CaF2 (Pnma): theory against experiment

### Bulk modulus
| source | value | notes |
|---|---|---|
| PET-MAD-S 1.6+D3(BJ) (machine-learned potential) | 89.04 GPa | calculated |
| r²SCAN+rVV10 | 92 GPa | calculated |
| LDA | 103.5 GPa | calculated |
| AFQMC on the volume (with the RPA's size correction) | 81 GPa | calculated |
| PET-OMAD-S (machine-learned potential) | 75.86 GPa | calculated |
| r²SCAN | 85 GPa | calculated |
| GGA-PBEsol | 79.85 GPa | calculated |
| expt. | 74.5 GPa | PbCl2 type |